DFT results

aqueous cleavage of the Si-O bond of Si(OH)2-O in the ring Si(OH)2O(SiH2O) (a cluster model of strained SiO2) by water (helped by H3PO4), 3 extra explicit H2O, [etchant] = 1 M, associative pathway / LC-ωPBE-D3(BJ)/SMD//B3LYP-D4 (remark: this method missed its lab check; in ωB97M-V/SMD it lies below a neighboring minimum, so is no barrier from that side) / Gibbs energy of the second transition state relative to the separated reactants (Si-O breaks and 3 H transfers, 25 °C): 14.0 kJ/mol
amorphous Si3N4 with surface densities of 4.3 NH2 and 4.3 NH per nm², reaction N-H* + MoO2Cl2 → N-MoO2Cl* + HCl at a full inhibitor layer of 1,2-ethanedithiol (bound by ethanedithiol + NH2* → C2H5S2* + NH3; 3.4 per nm²), less one molecule per cell,, 1.16 nm² periodic slab model / ωB97M-V//r2SCAN+rVV10 (remark: not checked against measurements; an unconfirmed saddle; its edge-sharing tetrahedra may be unusually reactive; one patch of a glass that a learned potential made; the reference layer relaxed to a lower form; the slab has a lower form) / transition-state energy (relative to the separated reactants): 0.01 eV / activation barrier (from the adsorbed state): 0.97 eV
gas-phase ion-pair formation e⁻ + SiF3(OEt) → SiF2(OEt)⁺ + F⁻ + e⁻ / r2SCAN-D4//ωB97X-D3(BJ) (remark: not checked against measurements) / thermochemical threshold energy at 0 K: 11.39 eV
SiBr4 + CH3OH → SiBr3OCH3 + HBr (gas-phase protonolysis) / ωB97M-V//ωB97X-D3(BJ) (remark: this method missed its lab check on activation energies) / activation enthalpy at 298 K (from separated reactants, singlet path): 56.4 kJ/mol
aqueous cleavage of the Si-Si bond of SiH2-SiH2 in the ring SiH2(SiH2)3 (a cluster model of amorphous silicon) by HF, 3 extra explicit H2O, [etchant] = 1 M, associative pathway / ωB97M-V/C-PCM//B3LYP-D4 (remark: this method missed its lab check) / Gibbs energy of the product complex relative to the separated reactants (25 °C): -97.0 kJ/mol
gas-phase reaction Pt(CH3)2(cod) → Pt(CH3)2 + cod, cod: 1,5-cyclooctadiene / a collision-limit estimate on ωB97M-V//PBE0-D3(BJ) with Lindemann falloff (remark: not checked against measurements) / log10 of an upper bound on the rate constant in s⁻¹ (300 °C, in 100 Pa of N2): -0.9
Mo(110) with half a monolayer of O adsorbed at three-fold hollows in a (2×1) pattern, C atom (in C8H8O2Ru; bonded to O and Ru, and to 3 Mo of the surface) of reacted tricarbonyl(1,3-cyclohexadiene)ruthenium (split into C8H8O2Ru (on Mo and O) and CO (on Mo)), 0.89 nm⁻² coverage / r2SCAN ΔSCF on r2SCAN+rVV10 geometries (remark: its lab check passed, but had no case like this; other products may be lower) / core-level C 1s binding energy (from the Fermi level, calibrated to one measured line): 285.28 eV
bare Ru(0001), reaction HfCp(OMe)3 → C8H13HfO3* + H* (by C-H scission; HfCp(OMe)3 = (cyclopentadienyl)trimethoxohafnium) at a full inhibitor layer of butanethiol (bound by BuSH → C4H9S* + ½ H2; 5.7 per nm²), 1.57 nm² cell, gas at 10 Pa / transition-state theory on optB88-vdW//r2SCAN+rVV10 (remark: not checked against measurements; from a constrained structure, not a true saddle; the final products' energy is unknown; the inhibitors move aside, over an unknown barrier; with estimated vibrations) / log10 of the net rate per site in s⁻¹, ignoring competing reactions (150 °C): -47.1 / log10 of the net rate per site in s⁻¹, ignoring competing reactions (250 °C): -39.3 / log10 of the net rate per site in s⁻¹, ignoring competing reactions (350 °C): -33.9
Au2InGa2 (P63/mmc, hexagonal) / HSE06 hybrid DFT (remark: not checked against measurements) / product ρλ of resistivity and mean free path (constant mean free path, along a): 10.2 ×10⁻¹⁶ Ω m² / product ρλ of resistivity and mean free path (constant mean free path, along c): 19.9 ×10⁻¹⁶ Ω m² / product ρλ of resistivity and mean free path (constant mean free path, averaged over directions): 12.2 ×10⁻¹⁶ Ω m²
short-circuited Pd(001)/PbTiO3(001)/Pd(001) capacitor with a tetragonal P4mm film, 16 cation planes thick, ending in TiO2 below and PbO above, fcc Pd strained to fit the film, abrupt single-domain model / LDA on r2SCAN+rVV10 geometries (remark: not checked against measurements; carriers spilled into the film in r2SCAN+rVV10, so barriers and fields reflect a pinned band edge, not the interface) / difference between the polarities in the two interfaces' mean electron barrier (polarized up minus down): 0.16 eV
MnP-type PtSi(010) with 8.2 O atoms per nm², deposited at random and annealed, mean of 2 samples, 134 Å² surface cell / LAK + Boltzmann transport (remark: the same calculation in r2SCAN missed its lab check on pure metals) / diffuseness 1 - p of electron scattering (share of drift momentum lost, 0 if specular): 0.645 / added resistivity times thickness per surface of a thick film (averaged over current directions): 18.49 μΩ cm nm / added resistivity times thickness per surface of a thick film (current along [100]): 19.97 μΩ cm nm / added resistivity times thickness per surface of a thick film (current along [001]): 17.01 μΩ cm nm
HfZrO4 (P-1, triclinic), Cu_Zr, ordered compound, μi set to the pure elements / rev-vdW-DF2 with HSE06 band edges (remark: not checked against measurements) / formation energy with Fermi level in mid gap: 9.38 eV / most stable charge with Fermi level in mid gap: -2 e